Computed values

Formula & System & Theory & Remark & C 1s binding energy (referenced to the vacuum level of the adsorbate-free surface, calibrated to one measured line) [eV] \\
\hline
non-crystalline Al$_2$O$_3$ carrying 7.2 OH per nm² of surface & C atom (in a molecule with no bond to the surface; bonded to O and Ru; one of 3 alike) of intact adsorbed tricarbonyl(2,3-dimethylbutadiene)ruthenium, 0.90 nm⁻² coverage & r2SCAN ΔSCF on r2SCAN+rVV10 geometries & its lab check passed, but had no case like this; one small patch, and a learned potential made the glass; the surface is metastable, as it has a lower form & 292.84 \\